First-principles data

Randomly placed Ga atoms on Al sites in nickel monoaluminide (NiAl) [Pm3̄m] (25.0 per 100 lattice sites, or 50% of the Al sites) was studied in PBEsol, where its crystallographic density D_x equals 7.54 g/cc and its relative volume difference from the pristine crystal with the same number of sites (uncertain by 0.5 percentage points or more) equals 1.1 %.

Within r2SCAN, an H atom (of a hydroxyl; nearest O at 0.972 and 2.20 Å; its O has Ga at 1.94 Å (which has 5 O), In at 2.29 Å (6 O), In at 2.62 Å (6 O)) at interstitial H (charge +1; as a hydroxyl; nearest metals Ga at 2.5 Å, In at 2.7 Å, Ga at 2.9 Å, In at 3.1 Å and Zn at 3.1 Å) in a-InGaZnO₄ (cooling rate 3 K/ps) (remark: such values missed their lab check, which had only other elements; a learned potential made the glass) is found to have a NQCC C_Q for ²H of 0.282 MHz and a η_Q of 0.07.

Within r2SCAN-D4/SMD//B3LYP-D4, bond-breaking attack by aqueous H₂O₂, whose O–O bond stays intact, on the Ge–O bond of the Ge-silicate model cluster GeF₃–OSi(OH)₃ (3 further explicit waters, etchant at 1 mol/L, associative path) (remark: this method missed its lab check) is found to have a free energy of the pre-reaction complex with respect to the isolated reactants at 25 °C of 10.2 kJ mol⁻¹, a relative Gibbs energy of intermediate 1 (adduct, 25 °C, separated reactants = 0) of -32.2 kJ mol⁻¹, a ΔG‡(TS2) with respect to the separated reactants for Ge–O bond formation at 25 °C of -17.2 kJ mol⁻¹, a Gibbs free energy change from the separated reactants to the second intermediate, an adduct, at 25 °C of -48.3 kJ mol⁻¹, a free energy of the third transition state (2 hydrogen transfers) relative to the isolated reactants at 25 °C of -30.9 kJ mol⁻¹ and a Gibbs free energy of the third intermediate (adduct) relative to the separated reactants at 25 °C of -36.7 kJ mol⁻¹.

Within LAK on r2SCAN geometries, a Zn atom (bonded to 4 O; 3.03 Å from the defect) at interstitial H (charge -1; as a hydroxyl; nearest metals Zn at 2.4 Å, Zn at 2.5 Å, Ga at 2.6 Å, Ga at 2.8 Å and Zn at 3.0 Å) in amorphous Ga-Zn oxide (Ga:Zn = 1:1) (remark: such values missed their lab check; a learned potential made the glass; metals trap two of the electrons; includes a lasting rearrangement of the glass) is found to have a zinc-67 quadrupolar coupling C_Q of 28.1 MHz.

Within r2SCAN+rVV10, SiMe3(NHSiMe3) adsorbed on α-cristobalite SiO2(101) with 4.9 F per nm² (coverage 0.61 per nm², intact) is found to have a deformation energy of the substrate of 0.01 eV, an E(adsorbate in adsorbed geometry) − E(relaxed free adsorbate) of 0.01 eV, an adsorbate-surface interaction energy relative to the deformed fragments of -0.62 eV and a ΔE_c,nl on adsorption (nonlocal dispersion term) of -0.42 eV.

The Ca-Ca pair (Ca(Al)–Ca(Al)) in wurtzite aluminum nitride [P6₃mc] (charge +1, spin 3/2, about C1 symmetry, nucleus: Ca with 5 N at 2.17 to 2.89 Å, part of the defect, 2.22 Å from the atom with the most spin) was studied in HSE06 (remark: the ground state is unsure; the isotropic part lacks core polarization), where its principal ⁴³Ca hyperfine coupling smallest in magnitude equals -7.40 MHz, its ⁴³Ca hyperfine tensor eigenvalue of intermediate absolute value equals -10.8 MHz and its principal ⁴³Ca hyperfine coupling largest in magnitude equals -16.3 MHz.

Within HSE06 on r2SCAN geometries, a Ga atom (bonded to 4 O; 2.89 Å from the defect) at an O vacancy (charge 0; the missing O was bonded to 2 In and 1 Ga; nearest metals In at 1.3 Å, In at 1.8 Å, Ga at 2.9 Å, Zn at 3.3 Å and Zn at 3.5 Å) in a-In–Ga–Zn–O with cation ratio In:Ga:Zn = 1:3:2 (remark: such values missed their lab check; a learned potential made the glass) is found to have a ⁷¹Ga C_Q of 27.0 MHz.

Within PBEsol ΔSCF on r2SCAN+rVV10 geometries, a C atom (bonded to 2 C and O) of intact adsorbed acetylacetone (enol) on bare silicon (111) in the adatom and rest-atom (2×2) reconstruction (coverage 0.65 per nm²) (remark: not checked against measurements; the real surface's full reconstruction is left out; at best metastable, as a reacted form is lower; less sure, as electrons probably drifted into a level that the hole pulls down) is found to have a C 1s CLS (ref. C in gas-phase acacH, bonded to O and 2 C, heavy-neighbour distances 1.31, 1.38 and 1.49 Å) of -2.12 eV.